[r2SCAN with semicore states] a-In–Ga–Zn–O with cation ratio In:Ga:Zn = 4:1:1, O atom (bonded to 3 In and 1 Ga at 1.87 to 2.41 Å), defect-free, quenched sample 3 (remark: such values missed their lab check; a learned potential made the glass): C_Q (e²qQ/h) of ¹⁷O = 3.49 MHz